DFT results

* rhombohedral LaAlO3 (R-3c), Ca on La's site next to a vacancy of O, in its lowest form at each charge: HSE06 (remark: rough, as the host's stress is far from linear; not checked against measurements) pressure coefficient of the (+1/0) transition level relative to the valence band maximum -3 meV/GPa, ∂(E_CBM − ε(+1/0))/∂P -6 meV/GPa